At the PBEsol+D3(BJ) level, the (11-20) surface of In3GaAs4 (P3m1) (10.5 Å film) shows an electron affinity (EA) of 4.21 eV.
At the HSE06+D3 level, a sheet of CaSb2F12 (P-1) (2 layers) shows an electron affinity (EA) of 5.11 eV.
According to hybrid DFT (HSE06), the (010) surface of Mg3S2Se (Immm) (10.6 Å film) has an electron affinity (EA) of 2.49 eV.
According to hybrid DFT (HSE06), the (11$\bar{2}$0) surface plane of Mg$_2$CdZnTe$_4$ (R3m) (film 6.7 angstroms in thickness) has an electron affinity (EA) of 3.21 eV.